First-principles data

Calculations on jacobsite (manganese ferrite) (transition: Curie) with HSE06 fit to orders yield a mean-field estimate of the Curie point from J$_{ij}$ fitted to HSE06 spin-configuration energies of 710 K, a Curie-Weiss temperature from HSE06 energy mapping of -716 K, a spin-wave bandwidth (HSE06, total-energy mapping) of 95 meV and a HSE06 spin wave stiffness coefficient from exchange constants fitted to spin configurations of 384 meV Å². As measured, it has a Curie-Weiss temperature of 580 K (spinel, polycrystal, magnetic susceptibility).
Calculations on V$_3$Ca$_2$O$_8$ (C2/m) (transition: Curie) with HSE06 fit to orders yield a mean-field estimate of the Curie point from J$_{ij}$ fitted to HSE06 spin-configuration energies of 33 K, a Curie-Weiss temperature from HSE06 energy mapping of 31 K, a spin-wave bandwidth (HSE06, total-energy mapping) of 34 meV and a HSE06 spin wave stiffness coefficient from exchange constants fitted to spin configurations of 14 meV Å².
Calculations on Fe$_5$SiO$_8$ (R3m) (transition: Curie) with HSE06 fit to orders yield a mean-field estimate of the Curie point from J$_{ij}$ fitted to HSE06 spin-configuration energies of 809 K, a Curie-Weiss temperature from HSE06 energy mapping of -383 K, a spin-wave bandwidth (HSE06, total-energy mapping) of 128 meV and a HSE06 spin wave stiffness coefficient from exchange constants fitted to spin configurations of 245 meV Å².
With HSE06 fit to orders, we obtain for CoO$_{6}$Pr$_{3}$ (Cmc2$_{1}$, orthorhombic) (transition: Curie) a mean-field estimate of the Curie point from J$_{ij}$ fitted to HSE06 spin-configuration energies of 18 K, a Curie-Weiss temperature from HSE06 energy mapping of 18 K, a spin-wave bandwidth (HSE06, total-energy mapping) of 4 meV and a HSE06 spin wave stiffness coefficient from exchange constants fitted to spin configurations of 9 meV Å².